DFT results

Q: What does r²SCAN+rVV10 give for rhombohedral BS?
A: The nearest-neighbour B–B distance is 1.70 Å and the NN B–S separation is 1.95 Å.

Q: What does r²SCAN+U give for monoclinic CeCa$_2$KBr$_8$ (P2/m)?
A: The NN Ca–Br separation is 2.86 Å, the NN Ce–Br separation is 2.90 Å and the NN K–Br separation is 3.15 Å.

Task: estimate the r²SCAN+rVV10 result for monoclinic Ga$_2$ScCl$_5$ (C2/c).
Answer: NN Sc–Cl separation 2.45 Å and NN Ga–Cl separation 2.69 Å

Task: estimate the DFT-r2SCAN result for tetragonal ZnCuRhTi (I$\bar{4}$m2).
Answer: NN Rh–Zn separation 2.65 Å, NN Ti–Cu separation 2.65 Å and NN Ti–Rh separation 2.65 Å

Q: What does DFT-r2SCAN give for hexagonal CoTi$_5$Sb$_3$ (P6$_3$/mcm)?
A: The NN Ti–Co separation is 2.50 Å, the nearest-neighbour Ti–Ti distance is 2.71 Å and the NN Ti–Sb separation is 2.79 Å.

Task: estimate the DFT-r2SCAN result for hexagonal InCu$_3$Mg$_2$ (P6$_3$/mmc).
Answer: nearest-neighbour Cu–Cu distance 2.44 Å, NN Cu–In separation 2.60 Å and NN Mg–Cu separation 2.97 Å

Q: What does r²SCAN+U+rVV10 give for NaFe2Br6 (C2)?
A: The NN Fe–Br separation is 2.32 Å and the NN Na–Br separation is 2.83 Å.

Task: estimate the DFT-r2SCAN result for Ca2RuIrSi2 (P-4m2).
Answer: NN Ir–Si separation 2.41 Å, NN Ru–Si separation 2.41 Å and NN Ca–Ru separation 3.04 Å

Task: estimate the DFT-r2SCAN result for tetragonal Zn$_{12}$Y (I4/mmm).
Answer: nearest-neighbour Zn–Zn distance 2.55 Å and NN Y–Zn separation 3.11 Å

Q: What does DFT-r2SCAN give for tetragonal Rh$_6$FeNb (P4/mmm)?
A: The nearest-neighbour Rh–Rh distance is 2.67 Å, the NN Fe–Rh separation is 2.69 Å and the NN Nb–Rh separation is 2.71 Å.

Q: What does r²SCAN+rVV10 give for triclinic C$_{11}$H$_{18}$N$_4$O$_5$SZn (P$\bar{1}$)?
A: The NN Zn–O separation is 1.95 Å.

Q: What does DFT-r2SCAN give for rhombohedral RhMg$_2$Ge (R3m)?
A: The NN Rh–Ge separation is 2.48 Å and the NN Mg–Rh separation is 2.75 Å.

Task: estimate the DFT-r2SCAN result for tetragonal Sn$_6$Pd$_4$Y (I$\bar{4}$2m).
Answer: NN Pd–Sn separation 2.63 Å and NN Y–Pd separation 3.13 Å

Q: What does r²SCAN+rVV10 give for NaZn(OH)3·3H2O (P-1)?
A: The NN O–H separation is 0.97 Å, the NN Zn–O separation is 1.95 Å and the NN Na–O separation is 2.29 Å.

Task: estimate the r²SCAN+rVV10 result for triclinic C$_{26}$H$_{34}$N$_8$NiO$_6$S$_2$ (P$\bar{1}$).
Answer: NN N–H separation 1.06 Å, NN H–C separation 1.08 Å, NN N–C separation 1.18 Å, NN N–O separation 1.24 Å, NN C–O separation 1.29 Å and nearest-neighbour C–C distance 1.37 Å

Task: estimate the DFT-r2SCAN result for Cr4PdRh (#216).
Answer: nearest-neighbour Cr–Cr distance 2.43 Å, NN Cr–Pd separation 2.86 Å and NN Cr–Rh separation 2.86 Å

Q: What does DFT-r2SCAN give for orthorhombic AlPt$_4$Ni (Cmmm)?
A: The NN Ni–Pt separation is 2.60 Å and the NN Pt–Al separation is 2.61 Å.

Task: estimate the r²SCAN+rVV10 result for monoclinic YCa$_5$Se$_6$ (C2/m).
Answer: NN Y–Se separation 2.89 Å and NN Ca–Se separation 2.93 Å

Task: estimate the DFT-r2SCAN result for orthorhombic Sn$_3$V$_{12}$P (Pmmm).
Answer: nearest-neighbour V–V distance 2.27 Å, NN V–P separation 2.55 Å and NN V–Sn separation 2.73 Å

Q: What does DFT-r2SCAN give for HfRh4Zn2Si (P4/mmm)?
A: The NN Rh–Si separation is 2.55 Å, the NN Rh–Zn separation is 2.55 Å and the NN Hf–Rh separation is 2.71 Å.

Q: What does r²SCAN+rVV10 give for monoclinic NpU$_2$Cs$_2$Se$_6$ (C2/m)?
A: The NN U–Se separation is 2.89 Å, the NN Np–Se separation is 2.93 Å and the NN Cs–Se separation is 3.61 Å.

Task: estimate the DFT-r2SCAN result for Sr4Rh3C5 (C2/m).
Answer: nearest-neighbour C–C distance 1.28 Å, NN Rh–C separation 1.97 Å and NN Sr–C separation 2.74 Å

Q: What does r²SCAN+rVV10 give for monoclinic ordered GaTeI$_{0.5}$Br$_{0.5}$ (Cm)?
A: The NN Ga–Br separation is 2.31 Å, the NN Ga–I separation is 2.51 Å and the NN Ga–Te separation is 2.65 Å.

Task: estimate the DFT-r2SCAN result for tetragonal Al$_2$Ag$_2$Y (P4/nmm).
Answer: NN Ag–Al separation 2.48 Å and NN Y–Ag separation 3.25 Å